Calculated properties

## wurtzite AlN (P63mc), Y on Al's site next to interstitial H, charge 0, spin 1/2, about Cs symmetry
PBEsol on HSE06 geometries results
remark: this charge is never the stable one
sum of Al atomic spin populations: 0.08 electrons
sum of H atomic spin populations: 0.47 electrons
sum of N atomic spin populations: 0.43 electrons
sum of Y atomic spin populations: 0.02 electrons